Calculated properties

With DFT-r2SCAN, we obtain for an O atom (bonded to 2 In and 1 Ga at 1.83 to 2.20 Å) in non-crystalline In–Ga–Zn oxide with [In]:[Ga]:[Zn] = 3:2:1 (non-defective cell, melt-quench realization 3) (remark: such values missed their lab check; a learned potential made the glass) an electric quadrupole coupling constant C_Q of the O-17 nucleus of 3.85 MHz and an asymmetry η$_Q$ of the quadrupole coupling tensor of 0.82.
With LAK with a full core hole on r2SCAN geometries, we obtain for an O atom (neighbours Ga at 1.90 Å (which has 5 O), In at 2.05 Å (6 O), In at 2.07 Å (6 O)) in non-crystalline In–Ga–Zn oxide with [In]:[Ga]:[Zn] = 2:1:1 (non-defective cell, melt-quench realization 8, spectrum broadened by 1 eV, photon energies calibrated using the experimental ZnO peak) (remark: such values missed their lab check; a learned potential made the glass) an oxygen K-edge XAS onset (0.25 Mb cross-section threshold) of 531.89 eV, a spectral centroid E$_c$ of the oxygen K-edge absorption in the range 528 to 548 eV of 538.74 eV, an O K-edge XANES peak energy (peak 1 of 2) of 533.8 eV and a photon energy of O K-edge absorption peak 2 of 2 of 538.0 eV.
Calculations on a Fe-on-Ga substitution complexed with a B-on-Ga substitution in wurtzite gallium mononitride [P6$_3$mc, no. 186] (μ$_{tot}$(q = +1) = 4 μB, μ$_{tot}$(q = 0) = 5 μB) with HISS (remark: may be a broken-symmetry spin state) yield a total mass-weighted distortion ΔQ (+1/0) of 4.14 amu^½ Å and a maximum atomic displacement between charge states +1 and 0 of 0.59 Å.
With DFT-PBEsol, we obtain for ZrO$_2$ (polar orthorhombic Pca2₁) doped with In on 6.25% of the cation sublattice and charge-balanced by vacancies on 1.56% of O sites (uniform cation-plane-crossing switching path through Pbcm (oxygen crosses), (001) film, ε$_{biax}$ = -2%, one quasirandom Zr$_{30}$In$_2$O$_{63}$ cell) (remark: the same calculation in r2SCAN+rVV10 missed its lab check; real films switch at far lower fields) an E$_c$,int from the path's maximum slope, forward direction of 18.3 MV/cm and an ideal coercive field from the steepest point of the switching energy profile, backward of 17.5 MV/cm.
With ωB97M-V//ωB97X-D3(BJ), we obtain for the ligand-exchange pathway from ReF$_6$ + Zn(C$_2$H$_5$)$_2$ to Re(C$_2$H$_5$)F$_5$ + Zn(C$_2$H$_5$)F in the gas phase (remark: not checked against measurements; strong spin-orbit coupling is left out) an enthalpic barrier at 298 K from infinitely separated reactants along the doublet reaction path of 38.8 kJ/mol.
Calculations on CHOH adsorbed on Ru(10-15) precovered with 1.2 chd per nm² (1.69 nm² cell, chd: 1,3-cyclohexadiene) with r2SCAN+rVV10//rev-vdW-DF2 (remark: the same calculation in rev-vdW-DF2 missed its lab check on clean surfaces) yield a formation energy relative to CH$_4$(g), H$_2$O(g) and H$_2$(g) of 0.88 eV.
Calculations on an N atom (bonded to 2 C and Si) of intact adsorbed SiH2(NMe2)2 on hydroxylated ($\bar{1}$11) surface of monoclinic HfO$_2$ with 2.3 terminal and 2.3 bridging OH groups per nm² (adsorbed at a surface density of 0.76 × 10¹⁴ per cm²) with PBEsol ΔSCF on r2SCAN+rVV10 geometries (remark: its lab check passed, but had no case like this; a bond of the surface opens) yield a N 1s binding energy (referenced to the vacuum level of the adsorbate-free surface, calibrated to one measured line) of 403.43 eV.
With r2SCAN-D4//ωB97X-D3(BJ), we obtain for the gas-phase protolysis WH2Cp2 + CH3C(O)OH → WH2(CH3C(O)O)Cp + CpH (remark: the same calculation in ωB97M-V missed its lab check on transition metals' reaction enthalpies) an enthalpy change from reactants to products at 298 K of 122.0 kJ/mol.